Simulation summary

Q: What does CCSD(T)//ωB97X-D3(BJ) give for the gas-phase ligand exchange AlF3 + BBr3 → AlBrF2 + BBr2F (remark: not checked against measurements)?
A: The reaction enthalpy at 298 K is -37.4 kJ/mol.